DFT results

rev-vdW-DF2 with HSE06 band edges run on LiNbO3-type lithium tantalate, zinc interstitial, with the pure elements as reservoirs (remark: a lower state may be missing; the guest may have taken a host atom's site; not checked against measurements) finished: midgap formation energy = -0.67 eV, most stable charge state with the Fermi level at midgap = 2 e
HSE06 run on ordered Hf0.5Zr0.5O2 (P2_1), silicon substitutional on hafnium, an ordered alloy, with the pure elements as reservoirs (remark: a hybrid suits this metal reservoir poorly; not checked against measurements) finished: midgap formation energy = 4.67 eV, most stable charge state with the Fermi level at midgap = 0.00 e, defect formation energy at the valence band maximum (q = 0) = 4.67 eV, defect formation energy at the valence band maximum (q = -1) = 9.59 eV, defect formation energy at the valence band maximum (q = -2) = 14.56 eV
rev-vdW-DF2 with HSE06 band edges run on A-type lanthana, titanium substitutional on lanthanum, with the pure elements as reservoirs (remark: not checked against measurements) finished: midgap formation energy = 0.90 eV, most stable charge state with the Fermi level at midgap = 1 e
rev-vdW-DF2 with HSE06 band edges run on beta-Si3N4 (P63/m), Pb on Si's site, with the pure elements as reservoirs (remark: not converged with the cell's size; not checked against measurements) finished: midgap formation energy = 7.27 eV, most stable charge state with the Fermi level at midgap = 0.00 e
HSE06 run on 4H-silicon carbide (P6_3mc), lanthanum substitutional on silicon, on the 2a site with 4 C neighbours at a mean 1.88 Å, with the pure elements as reservoirs (remark: a hybrid suits this metal reservoir poorly; not checked against measurements) finished: midgap formation energy = 5.54 eV, most stable charge state with the Fermi level at midgap = -1 e, defect formation energy at the valence band maximum (q = +2) = 5.31 eV, defect formation energy at the valence band maximum (q = +1) = 5.46 eV, defect formation energy at the valence band maximum (q = 0) = 6.04 eV, defect formation energy at the valence band maximum (q = -1) = 7.11 eV
HSE06 run on zinc blende aluminum antimonide, beryllium substitutional on aluminum, with the pure elements as reservoirs (remark: not checked against measurements) finished: midgap formation energy = 0.52 eV, most stable charge state with the Fermi level at midgap = -1 e, defect formation energy at the valence band maximum (q = -1) = 1.40 eV
r²SCAN with HSE06 band edges run on bixbyite indium(III) oxide (Ia-3), boron interstitial, with the pure elements as reservoirs (remark: a lower state may be missing; an unsure finite-size correction; not checked against measurements) finished: midgap formation energy = -4.34 eV, most stable charge state with the Fermi level at midgap = 3 e
r²SCAN with HSE06 band edges run on Zn2SnO4 (P4122), Au on Zn's site, on the 4c site with 4 O neighbours at a mean 1.99 Å, with the pure elements as reservoirs (remark: not checked against measurements) finished: midgap formation energy = 5.13 eV, most stable charge state with the Fermi level at midgap = 0.00 e
rev-vdW-DF2 with HSE06 band edges run on gamma-indium monoselenide, magnesium interstitial, with the pure elements as reservoirs (remark: a lower state may be missing; not checked against measurements) finished: midgap formation energy = -0.58 eV, most stable charge state with the Fermi level at midgap = 2 e
r²SCAN with HSE06 band edges run on alpha-germanium, molybdenum interstitial, with the pure elements as reservoirs (remark: an unsure finite-size correction; a lower state may be missing; not checked against measurements) finished: midgap formation energy = 3.91 eV, most stable charge state with the Fermi level at midgap = 0.00 e
rev-vdW-DF2 with HSE06 band edges run on hafnia (Pca2_1), silicon interstitial, with the pure elements as reservoirs (remark: a lower state may be missing; an unsure finite-size correction; not checked against measurements) finished: midgap formation energy = 3.16 eV, most stable charge state with the Fermi level at midgap = 4 e
HSE06 run on zinc blende indium(III) phosphide, fluorine substitutional on phosphorus, with the pure elements as reservoirs (remark: a lower state may be missing; not checked against measurements) finished: midgap formation energy = -1.29 eV, most stable charge state with the Fermi level at midgap = 2 e, defect formation energy at the valence band maximum (q = +2) = -2.70 eV
rev-vdW-DF2 with HSE06 band edges run on carbon (Fd-3m), oxygen interstitial, with the pure elements as reservoirs (remark: a lower state may be missing; not checked against measurements) finished: midgap formation energy = 7.15 eV, most stable charge state with the Fermi level at midgap = 0.00 e
rev-vdW-DF2 with HSE06 band edges run on tetragonal PTO (P4mm), arsenic substitutional on oxygen, on the 1b site with 1 Ti neighbours at a mean 1.76 Å, with the pure elements as reservoirs (remark: not checked against measurements) finished: midgap formation energy = 6.19 eV, most stable charge state with the Fermi level at midgap = -1 e
r²SCAN with HSE06 band edges run on ordered Ge0.25Si0.75 (P-4m2), potassium substitutional on silicon, an ordered alloy, on the 2g site with 2 Si + 2 Ge neighbours at a mean 2.38 Å, with the pure elements as reservoirs (remark: not converged with the cell's size; not checked against measurements) finished: midgap formation energy = 4.15 eV, most stable charge state with the Fermi level at midgap = 0.00 e
rev-vdW-DF2 with HSE06 band edges run on trigonal yttrium oxyfluoride, zinc interstitial, with the pure elements as reservoirs (remark: a lower state may be missing; not checked against measurements) finished: midgap formation energy = 3.27 eV, most stable charge state with the Fermi level at midgap = 2 e